{"formula": "hydrogen-terminated germanium (110) with one Ge-H bond per top-layer atom", "case": "etch step (*Ge)(*GeH)2GeH + H2O(g) → (*Ge)(*GeH)2Ge(OH) + H2(g) (H2O replacing H), in-plane cell area of 1.36 nm²", "xc": "transition-state theory on HSE06-D3(BJ)//r²SCAN+rVV10 with a ωB97M-V cluster correction", "remark": "r2SCAN+rVV10 missed its lab check on barriers", "log10 of the reaction rate per free site in s⁻¹ from the gas phase at 1 Torr and 25 °C": -27.8, "log10 of the reaction rate per free site in s⁻¹ from the gas phase at 1 Torr and 250 °C": -14.8, "log10 of the reaction rate per free site in s⁻¹ from the gas phase at 1 Torr and 600 °C": -7.7, "decadic logarithm of the barrier-crossing rate constant in s⁻¹ from the adsorbed state at 25 °C": -21.2}
{"formula": "(0001) slab in vacuum with 4 cation layers cleaved from bulk wurtzite AlN (space group P6_3mc)", "case": "3 H⁺ on the negative surface balanced by as many OH⁻ on the positive surface, adsorbed in a 33 Å² (2×2) cell", "xc": "PBEsol on r²SCAN+rVV10 geometries", "remark": "not checked against measurements; rough, as the bare film leaves this phase", "reaction energy ΔE per +/− charge pair deposited on the surfaces of the adsorbate-free slab, with H2O as reactant (negative if downhill) [eV]": -3.313}
{"formula": "CH2C(O)CHC(CH2)O adsorbed on Pt(111)", "xc": "rev-vdW-DF2", "net Bader charge of the adsorbate [e]": -0.45, "work function change upon adsorption at one adsorbate per 1.29 nm² [eV]": -0.58, "maximum harmonic vibrational wavenumber of the adsorbate [cm^-1]": 3106}
{"formula": "the gas-phase reaction ZnMe(OiPr) → ZnHMe + Me2CO", "xc": "ωB97M(2)//PBE0-D3(BJ)", "remark": "not checked against measurements", "heat of reaction at 298 K (ΔH, negative if exothermic) [kJ/mol]": 94.3}
{"formula": "MeSH adsorbed on bare Ru(0001)", "case": "molecular adsorbate, areal density 0.99 nm⁻²", "xc": "rev-vdW-DF2", "remark": "at best metastable, as a reacted form is lower in r2SCAN+rVV10", "shortest bond from adsorbate S to surface Ru [Å]": 2.33}
{"formula": "Li_i in amorphous Na2Si2O5", "case": "Fermi level in the centre of the gap", "xc": "r²SCAN+rVV10 on r²SCAN geometries", "remark": "not checked against measurements; a learned potential made the glass", "equilibrium charge state [e]": 1}
{"formula": "one Mn atom on unsupported monolayer h-BN with one missing N atom", "case": "at the energy maximum along the penetration reaction coordinate", "xc": "r²SCAN+rVV10", "remark": "the top is a crossing of two electronic states", "E_def of the sheet [eV]": 5.00}
{"formula": "α-Al2O3", "sg": "R-3c", "case": "Hf on Al's site, in its lowest form at each charge", "xc": "hybrid DFT (HSE06)", "remark": "not checked against measurements", "charge-state -1 relaxation volume, Fermi level pinned to the valence band edge [Å^3]": 17.0, "relaxation volume ΔV_rel of the -1 charge state, Fermi energy at the conduction band edge [Å^3]": 8.8, "∂E^f/∂ε_biax, (001) plane, tensile ε > 0, q = -1, EF = VBM [meV/%]": -613, "formation energy change per unit tensile strain under [100] uniaxial stress, q = -1, EF at the valence band maximum [meV/%]": -215}
{"formula": "the reaction Ru(Me-amd)2(CO)2* → Ru(CH3NC(CH3)NCH2)(Me-amd)(CO)2* + H* on Al-terminated RuAl(100)", "case": "Me-amd: N,N'-dimethylacetamidinate", "xc": "RPBE//rev-vdW-DF2", "remark": "this method puts whole depositions too far uphill", "reaction energy at infinite separation of the adsorbed species [eV]": -1.55}
{"formula": "a free-standing (001) film of 4 cation layers cut from polar orthorhombic (Pca21) HfO2", "case": "polar axis c, with 2 × (O replaced by 2 F) on each face per 26 Å² cell, faces named by its polarization as cut", "xc": "r²SCAN+rVV10", "remark": "not checked against measurements; the film left that phase as it relaxed, and what it became depends on the search", "(d_1,2 − d_bulk)/d_bulk for cation planes numbered from the +P face [%]": 11.5, "(d_2,3 − d_bulk)/d_bulk for cation planes numbered from the +P face [%]": -8.0, "(d_3,4 − d_bulk)/d_bulk for cation planes numbered from the +P face [%]": 11.5}
{"formula": "reaction of H2O2 with Zr(OH)2F–OZr(OH)3 (model compound for ZrO2) in water that cleaves the Zr–O linkage but not the reagent's O–O bond", "case": "3 additional explicit water molecules, 1 M etchant, pathway in which the metal first binds the incoming group", "xc": "ωB97M-V/SMD//B3LYP-D4", "remark": "this method missed its lab check; the change with temperature is unreliable; a lower path may exist; the metal has fewer neighbors than in many solids, so may react far more easily than its film; the metal may hold too few waters; ωB97M-V's barriers on metals are below measured ones; forms with a further bridge, which can be much lower, were left out", "effective activation Gibbs energy at 80 °C (maximum rise above the lowest preceding minimum, reactants and off-path minima included) [kJ/mol]": 97.8, "lg(k/s⁻¹) per bond from Eyring theory at 80 °C and c(etchant) = 1 mol/L": -1.6}
{"formula": "one excess Sb atom in organosilicate low-k dielectric (SiCOH) with 1/4 of bridges as CH2", "case": "q = 0, mean over supercells", "xc": "HSE06 on r²SCAN geometries", "remark": "not checked against measurements; the glass is a bond-switching model; a lower path may be missing; an electronic state is unsure", "migration energy barrier to a distance of 10 Å, referenced to the lowest site [eV]": 2.09}
{"formula": "clean NiSi(010) (Pnma setting, b the shortest axis)", "case": "C atom (bonded to H, C and S, and to Si of the surface) of intact adsorbed thiophene, adsorbed at an areal density of 0.89/nm²", "xc": "PBEsol ΔSCF on r²SCAN+rVV10 geometries", "remark": "its lab check passed, but had no case like this; the thin slab distorts; the surface is metastable, as it has a lower form", "C 1s XPS peak position on a Fermi-referenced binding-energy scale calibrated with one measured line [eV]": 284.97}
{"formula": "anatase TiO2 with 1 Al for Ti and 1 V for Ti in 16 formula units", "case": "lowest arrangement found, stress-free", "xc": "r²SCAN+rVV10", "remark": "this method missed its lab check; these methods wrongly put other TiO2 phases below rutile", "energy relative to rutile [meV per formula unit]": 19.0}
{"formula": "HfF4(100) plus one HfF4 unit", "case": "reaction Hf* + 4 F* + PMe3(g) → HfF4(PMe3)(g) at the added Hf atom (originally bonded to 6 F), cell area 1.52 nm²", "xc": "r²SCAN+rVV10", "remark": "not checked against measurements", "total reaction energy per atom removed [eV]": 1.12}
{"formula": "CrB-type yttrium monosilicide", "sg": "Cmcm, no. 63", "case": "r²SCAN meta-GGA geometry, axes labelled b, a, c from longest to shortest", "xc": "r²SCAN + SOC + Boltzmann transport with a constant relaxation time", "remark": "the same calculation in r2SCAN missed its lab check on Hall coefficients for a constant mean free path; so anisotropic that a polycrystal's value can lie far from the mean", "ordinary Hall effect (OHE) coefficient in a weak a-axis magnetic field at 295 K (negative for electrons) [×10⁻¹⁰ m³/C]": 0.911, "low-field ordinary Hall constant at 295 K for a field applied along the b direction (positive if hole-like) [×10⁻¹⁰ m³/C]": 7.26, "low-field ordinary Hall coefficient RH at 295 K for B ∥ c [×10⁻¹⁰ m³/C]": 5.16, "directional mean of the ordinary Hall coefficient for ωcτ ≪ 1 at 295 K (RH < 0 for electrons) [×10⁻¹⁰ m³/C]": 4.44}
{"formula": "gas-phase silylation Pt(CH3)2(cod) + SiH4 → Pt(SiH3)(CH3)(cod) + CH4", "case": "cod: 1,5-cyclooctadiene", "xc": "transition-state theory with Eckart tunneling on r²SCAN-D4//ωB97X-D3(BJ)", "remark": "not checked against measurements", "log10 k at 100 °C (high-pressure limit, k in cm³ molecule⁻¹ s⁻¹)": -23.8, "log10 k at 200 °C (high-pressure limit, k in cm³ molecule⁻¹ s⁻¹)": -21.8, "log10 k at 300 °C (high-pressure limit, k in cm³ molecule⁻¹ s⁻¹)": -20.4, "log10 k at 400 °C (high-pressure limit, k in cm³ molecule⁻¹ s⁻¹)": -19.4}
{"formula": "amorphous indium gallium zinc oxide with an atomic ratio of In:Ga:Zn = 1:3:2", "case": "O atom (neighbours Ga at 1.85 Å (which has 4 O), Zn at 1.90 Å (4 O), Zn at 1.92 Å (4 O), In at 2.63 Å (4 O); 3.37 Å from the defect) at an O vacancy holding one H (charge -1; as H on metal; the missing O was bonded to 2 In and 1 Ga; nearest metals In at 1.4 Å, In at 1.8 Å, Ga at 2.3 Å, Zn at 3.4 Å and Zn at 3.4 Å)", "xc": "HSE06 on r²SCAN geometries", "remark": "such values missed their lab check; a learned potential made the glass; metals trap two of the electrons, and in HSE06 such forms are almost never as stable as charge +1", "NQCC C_Q for ¹⁷O [MHz]": 3.96, "quadrupole asymmetry parameter η": 0.64}
{"formula": "reaction MoCp(CO)2(NO)* + O* → MoCp(CO)(NO)* + CO2* on Mo(110)", "xc": "harmonic transition-state theory on rev-vdW-DF2", "remark": "this method missed its lab check on barriers; only an estimate, as no saddle converged", "log10 k_fwd (s⁻¹ per site, unit coverages) at 200 °C": -9.8, "log10 k_fwd (s⁻¹ per site, unit coverages) at 300 °C": -5.7, "log10 k_fwd (s⁻¹ per site, unit coverages) at 400 °C": -2.8, "log10(k_rev/s⁻¹) at 300 °C, per site at unit coverages": 6.6}
{"formula": "dititanium nitride", "sg": "P4_2/mnm, no. 136", "case": "vacancy-mediated migration of Li, replacing titanium, with a titanium-site vacancy as its partner", "xc": "PBEsol on r²SCAN geometries", "remark": "not checked against measurements; activation energies built on it missed their lab check", "barrier to long-range 3D migration [eV]": 2.29, "energy of the highest solute–vacancy exchange transition state above the lowest-energy solute–vacancy pair [eV]": 1.00}
{"formula": "interstitial H atom in the vicinity of the a-HfO2/a-InGaZn4O7 interface", "case": "host a-HfO2, depth from interface 1: 2.7 Å, bonded neighbors: 1 O at q = +1, 1 Ga and 1 Zn at q = -1", "xc": "HISS", "remark": "one site in one model; one charge is only metastable; the same calculation in HSE06 missed its lab check", "ε(+1/0) − E_VBM, a-InGaZn4O7 [eV]": 6.40}
{"formula": "amorphous form of InGaZnO4", "case": "O atom (bonded to 1 In, 1 Ga and 2 Zn; 2.92 Å from the defect) at interstitial H (charge +1; as a hydroxyl; nearest metals Ga at 2.3 Å, Zn at 2.5 Å, Zn at 2.5 Å, In at 2.6 Å and Zn at 2.7 Å)", "xc": "DFT (r2SCAN)", "remark": "not checked against measurements; a learned potential made the glass; without the cell's charged background, about 0.2 eV higher per unit of positive charge; with the core hole its sign may differ", "initial-state O 1s core-level binding energy shift relative to the O average in the defect-free film [eV]": -0.05, "initial-state O 1s core-level binding energy shift relative to the same atom in the defect-free structure [eV]": 0.17}
{"formula": "reaction of Al(N(CH3)2)3* with TaI5* to form Al(N(CH3)2)3I* and TaI4* on Al-terminated Al3Ta(110)", "xc": "harmonic transition-state theory on optB88-vdW//rev-vdW-DF2", "remark": "the same calculation in rev-vdW-DF2 missed its lab check on barriers", "log10 k_fwd (s⁻¹ per site, unit coverages) at 200 °C": 2.7, "log10 k_fwd (s⁻¹ per site, unit coverages) at 300 °C": 4.5, "log10 k_fwd (s⁻¹ per site, unit coverages) at 400 °C": 5.7, "log10(k_rev/s⁻¹) at 300 °C, per site at unit coverages": -1.5}
{"formula": "bare, unpassivated (101) surface of the anatase polymorph of TiO2", "case": "surface Ti atom (bonded to 5 O, and to N of the adsorbate; 0.8 Å below the adsorbate-free surface's top heavy atom; one of 2 alike) beside the adsorbed product of the step Hf(NMe2)4 → Hf(NMe2)3* + NMe2*, adsorbed at an areal density of 0.86/nm²", "xc": "PBEsol ΔSCF on r²SCAN+rVV10 geometries", "remark": "its lab check passed, but had no case like this; the product may have lower forms; less sure, as electrons probably drifted into a level that the hole pulls down; less sure for a transition metal in a compound", "binding energy offset of the titanium 2p3/2 photoemission peak from the substrate's own peak [eV]": -0.22}
{"formula": "oxygen vacancy in a TaC(001)/m-HfO2(001)/TaC(001) electrode stack", "case": "in m-HfO2, 6.3 Å from the outermost atomic plane of the electrode at interface 2, coordinated by 3 Hf, 7.5×10¹³ cm⁻²", "xc": "DFT (r2SCAN)", "remark": "one site in one model; not checked against measurements", "formation energy with the electron reservoir at the electrode Fermi level and O2 molecules as the atomic reservoir [eV]": 6.48, "ΔE(O at this site → O interstitial inside the metal electrode), negative if downhill [eV]": 7.69, "E_scav(O), this site → pre-existing V_C in the electrode (negative = exothermic) [eV]": 3.65, "ΔE for O transfer from this site to the nearest interface (negative = exothermic) [eV]": 1.59}
{"formula": "N(CH3)3(ads) on Al3Sc(111) with Al/Sc termination", "xc": "detailed balance with unit sticking on r²SCAN+rVV10//rev-vdW-DF2", "remark": "the same calculation in rev-vdW-DF2 missed its lab check on binding energies", "log10(kd/s⁻¹) for desorption at 200 °C": 5.8, "log10(kd/s⁻¹) for desorption at 300 °C": 7.6, "log10(kd/s⁻¹) for desorption at 400 °C": 8.8}
{"formula": "[Ru(HPO4)(H2O)5]+ in aqueous media", "case": "octahedral, doublet, ligand bound by 1 phosphoryl O, protonated at phosphoryl O; ligand, in any protonation state: phosphate", "xc": "ωB97M-V/SMD//B3LYP-D4 with no outer waters", "Wiberg bond order from Ru to the ligand's phosphoryl O": 0.60, "lowest Wiberg index between ruthenium and an aqua ligand": 0.33, "highest Wiberg bond index (WBI) between Ru and a coordinated water molecule": 0.41}
{"formula": "individual Ta atom on a free-standing 1H-MoS2 membrane with a defect cut from its upper face by removing one Mo and three S atoms bonded to it", "xc": "r²SCAN+rVV10", "remark": "not checked against measurements; the atom falls into the opening, which then holds it; a hop in from further out wasn't calculated; leaving the opening costs more", "activation energy for passing through the sheet from above, starting from the landing site [eV]": 0.00, "bottom-to-top penetration barrier (Eb) from the as-landed adsorbed state [eV]": 0.00}
{"formula": "gas-phase reaction Zr(NiPr2)(OMe)3 → Zr(OMe)3 + NiPr2", "xc": "a collision-limit estimate on PBE0-D3(BJ)", "remark": "not checked against measurements", "maximum possible log10 k∞ at 200 °C, k∞ in s⁻¹": -17.5, "maximum possible log10 k∞ at 300 °C, k∞ in s⁻¹": -10.9, "maximum possible log10 k∞ at 400 °C, k∞ in s⁻¹": -6.2}
{"formula": "bulk NiCl2", "sg": "R-3m", "case": "etch reaction NiCl2(s) + CNCH3(g) → NiCl2(CNCH3)(g)", "xc": "RPBE//r²SCAN+rVV10", "remark": "only r2SCAN+rVV10 has a lab check's verdict; another spin state is close in energy", "total reaction energy per atom removed [eV]": -0.18}
{"formula": "reaction Ir(cod)(Cp)* → Ir(cyclo[CCHCHCHCH])(cod)* + H* on Ir(211)", "case": "cod: 1,5-cyclooctadiene", "xc": "optB88-vdW//rev-vdW-DF2", "remark": "this method puts whole depositions too far uphill", "reaction energy at infinite separation of the adsorbed species [eV]": -3.01}
{"formula": "one Mo atom on suspended single-layer 1H-MoS2 with two vertically aligned S vacancies, one per face", "case": "as adsorbed", "xc": "r²SCAN+rVV10", "net Bader charge of Mo [e]": 0.54, "Hirshfeld spin moment of Mo [μ_B]": 1.70, "total magnetic moment [μ_B]": 2, "shortest Mo-Mo distance [Å]": 2.56}